Computed values

a free-standing (010) film of 4 cation layers cut from polar orthorhombic (Pca21) ZrO2 (polar axis c, in-plane lattice relaxed, with areas as cut, bare) was studied in HSE06 on r2SCAN+rVV10 geometries (remark: not checked against measurements), where its surface energy per unit area (mean of both faces) equals 1.69 J m-2, its ΔE vs. bulk monoclinic (P21/c) equals 769.9 meV per cation, its parent bulk phase energy with the monoclinic (P21/c) bulk set to zero equals 62.7 meV per cation and its magnitude of the vacuum-level step across the film equals 0.00 eV.

BuPO3H2 adsorbed on bare α-MoO3(010) (coverage 0.77 per nm², intact) was studied in r2SCAN+rVV10, where its min. d(O–Mo), adsorbate O to surface Mo equals 2.22 Å, its shortest hydrogen bond (O-H···O), adsorbate H to acceptor equals 1.72 Å, its maximum adsorption-induced P–O bond length change equals 0.054 Å and its maximum adsorption-induced O–H bond length change equals 0.017 Å.

a cyclo[CH2CH2CH2CH2CH2CH2CHCH] adsorbate on IrSi(011) with Si termination (axes b < a < c) was studied in r2SCAN+rVV10//rev-vdW-DF2 (remark: the same calculation in rev-vdW-DF2 missed its lab check on binding energies), where its harmonic Gibbs free energy of adsorption at 10 Pa and 200 °C equals -0.30 eV, its harmonic Gibbs free energy of adsorption at 10 Pa and 300 °C equals -0.01 eV and its harmonic Gibbs free energy of adsorption at 10 Pa and 400 °C equals 0.28 eV.

Ag replacing N in cubic zirconium mononitride (Fm-3m) was studied in PBEsol on r2SCAN geometries (remark: not checked against measurements), where its dissolution energy of Ag with bulk Ag and N2 as reference states equals 8.06 eV.

A Cu interstitial defect in cubic titanium mononitride (Fm-3m) was studied in PBEsol on r2SCAN geometries (remark: not checked against measurements), where its solution energy of Cu relative to bulk Cu equals 7.67 eV.

Within DD-PBE0 on HSE06 geometries, interstitial H next to interstitial H in HfO2 (Pca21) (charge +1, spin 1/2, about C1 symmetry, nucleus: H with 1 O at 0.97 Å and 2 Hf at 2.44 to 2.45 Å, part of the defect, 2.9 Å from the atom with the most spin) (remark: this charge is never the stable one; the electron may be partly the host's own) is found to have a ¹H isotropic hyperfine coupling constant of -0.02 MHz, an axial component b of the ¹H hyperfine tensor (with A∥ = a + 2b) of 2.02 MHz and a N↑ − N↓ in the atom's Voronoi cell of 0.003 electrons.

an adlayer of CH on Ni/Si-terminated NiSi(111) (1.16 nm² cell) was studied in optB88-vdW//rev-vdW-DF2 (remark: not checked against measurements; the surface itself rearranges; lies above a mixture of thinner and denser layers in rev-vdW-DF2), where its average formation energy per adsorbate at a coverage of 8.6 nm⁻², relative to gas-phase CH4 and H2 equals 1.29 eV.

SrAu5 (P6/mmm) was studied in HSE06 (remark: not checked against measurements), where its Sharvin conductance per unit area through the (0001) plane equals 0.698 ×10¹⁵ S/m², its Sharvin conductance per unit area through the (10-10) plane equals 0.471 ×10¹⁵ S/m², its Sharvin conductance per unit area through the (11-20) plane equals 0.486 ×10¹⁵ S/m², its Sharvin conductance per unit area through the (10-11) plane equals 0.642 ×10¹⁵ S/m² and its ⟨G/A⟩ in the ballistic limit, averaged over all plane normals equals 0.573 ×10¹⁵ S/m².

An isolated [111] wire in vacuum, 0.75 nm in diameter, of cubic rhodium silicide (P2_13) (28 atoms per repeat, as Rh14Si14) was studied in r2SCAN, where its N_broken/N_bulk for bonds no longer than 2.98 Å in the ideal cut equals 36 % and its fraction of undercoordinated atoms in the ideal bulk-cut structure equals 93 %.

The reaction Zn* + 2 F* + Hhfac(g) → ZnF(hfac)(g) + HF(g) at the added Zn atom (originally bonded to 5 F) on ZnF2(110) with an extra ZnF2 formula unit (1.65 nm² cell) was studied in rev-vdW-DF2//r2SCAN+rVV10 (remark: r2SCAN+rVV10 missed its lab check on which materials etch), where its energy of the overall reaction per atom removed equals 1.43 eV.

Within harmonic transition-state theory on r2SCAN+rVV10//rev-vdW-DF2, the reaction MoO2(NH3)* → MoO2* + NH3* on Mo/N-terminated β-Mo2N(001) (remark: the same calculation in rev-vdW-DF2 missed its lab check on barriers; the program warned about an electronic state) is found to have a log10 of the reverse reaction rate per site in s⁻¹ at unit coverages and 300 °C of 6.4.

Within PBEsol, polar orthorhombic Hf0.5Zr0.5O2 (space group 29) with cation-site Al at 12.5% and compensating O vacancies on 3.12% of the O sublattice (stress-free, one quasi-random Hf14Zr14Al4O62 cell, single domain, axis 1 the long one and 3 along the polarization as counted from fluorite) (remark: not checked against measurements; a more distorted form of the stress-free polar phase is lower; linear only in small strains) is found to have an elastic stiffness constant C11 of 294 GPa, an elastic stiffness constant C22 of 354 GPa, an elastic stiffness constant C33 of 340 GPa, an elastic stiffness constant C23 of 114 GPa, an elastic stiffness constant C13 of 93 GPa and an elastic stiffness constant C12 of 116 GPa.